DFT results

Calculations on intermetallic Ir2Pd in No. 164 with r²SCAN, from the Fermi surface yield a mean free-carrier plasma frequency ω_pl of 7.84 eV. Calculations on intermetallic ZrFeAl in No. 38 with r²SCAN, from the Fermi surface yield a mean free-carrier plasma frequency ω_pl of 2.38 eV. Calculations on the lanthanum aluminum germanide LaAl3Ge3 in No. 148 with r²SCAN, from the Fermi surface yield a mean free-carrier plasma frequency ω_pl of 0.49 eV. With r²SCAN, from the Fermi surface, we obtain for Ir4Al3Si in I4/mmm a mean free-carrier plasma frequency ω_pl of 6.45 eV. Calculations on the calcium aluminum germanide CaAl2Ge2 in No. 164 with r²SCAN, from the Fermi surface yield a mean free-carrier plasma frequency ω_pl of 0.90 eV. Calculations on intermetallic TiRh8 in No. 139 with r²SCAN, from the Fermi surface yield a mean free-carrier plasma frequency ω_pl of 4.70 eV. With r²SCAN, from the Fermi surface, we obtain for intermetallic NaCo2Al9 in No. 191 a mean free-carrier plasma frequency ω_pl of 3.64 eV. Calculations on Heusler Ni2TiGa in No. 225 with r²SCAN, from the Fermi surface yield a mean free-carrier plasma frequency ω_pl of 4.11 eV. Calculations on Rh5Ga2Si in Pbam with r²SCAN, from the Fermi surface yield a mean free-carrier plasma frequency ω_pl of 2.80 eV. Calculations on the calcium rhodium antimonide Ca2Rh2Sb in No. 15 with r²SCAN, from the Fermi surface yield a mean free-carrier plasma frequency ω_pl of 2.50 eV. With r²SCAN+rVV10, from the Fermi surface, we obtain for intermetallic Sm2Rh2Cu in No. 71 a mean free-carrier plasma frequency ω_pl of 4.07 eV. With r²SCAN, from the Fermi surface, we obtain for intermetallic Mg6Al7 in No. 166 a mean free-carrier plasma frequency ω_pl of 6.50 eV.